Calculated properties

| Compound | Symmetry | Case | Theory | Remark | Result |
|---|---|---|---|---|---|
| rhombohedral LN (LiNbO₃) | R3c | cleavage along the (101̄1) plane, LiNbO3-type structure, a corrugated cut whose sides interlock by 0.60 Å, with O outermost on both sides | r2SCAN | this cut was chosen for its relaxed work, and a flat one may break fewer bonds | unrelaxed E_sep (opening δ = 1.05 Å) 2.284 J/m²; unrelaxed E_sep (opening δ = 1.4 Å) 3.024 J/m²; unrelaxed E_sep (opening δ = 1.9 Å) 3.757 J/m²; unrelaxed E_sep (opening δ = 2.6 Å) 4.290 J/m²; unrelaxed E_sep (opening δ = 3.6 Å) 4.556 J/m² |
| cubic STO (SrTiO₃) | Pm3̄m | cleavage along the (110) plane, cubic perovskite structure, a cut that shares one atomic plane's atoms between the two sides, with O outermost on both sides | r2SCAN | in r2SCAN the structure is unstable, or nearly so, even before it's strained; this cut was chosen for its relaxed work, and a flat one may break fewer bonds | unrelaxed E_sep (opening δ = 1.05 Å) 2.707 J/m²; unrelaxed E_sep (opening δ = 1.4 Å) 3.438 J/m²; unrelaxed E_sep (opening δ = 1.9 Å) 4.084 J/m²; unrelaxed E_sep (opening δ = 2.6 Å) 4.502 J/m²; unrelaxed E_sep (opening δ = 3.6 Å) 4.701 J/m²; rigid separation energy in the large-separation limit 4.774 J/m² |
| Cu3Pd | Pm-3m | cleavage on the (111) plane, L12 structure, cut between atomic planes 2.12 Å apart, with Cu and Pd outermost on both sides | r2SCAN | - | unrelaxed E_sep (opening δ = 1.4 Å) 2.270 J/m²; unrelaxed E_sep (opening δ = 1.9 Å) 2.650 J/m²; unrelaxed E_sep (opening δ = 2.6 Å) 2.900 J/m²; unrelaxed E_sep (opening δ = 3.6 Å) 3.010 J/m²; rigid separation energy in the large-separation limit 3.040 J/m² |
| tetragonal zirconium dioxide (ZrO₂) | P4₂/nmc | cleavage along the (101) plane, tetragonal structure, cut between atomic planes 1.17 Å apart, with O outermost on both sides | r2SCAN | - | unrelaxed E_sep (opening δ = 1.05 Å) 1.967 J/m²; unrelaxed E_sep (opening δ = 1.4 Å) 2.307 J/m²; unrelaxed E_sep (opening δ = 1.9 Å) 2.559 J/m²; unrelaxed E_sep (opening δ = 2.6 Å) 2.701 J/m²; unrelaxed E_sep (opening δ = 3.6 Å) 2.757 J/m²; rigid separation energy in the large-separation limit 2.770 J/m² |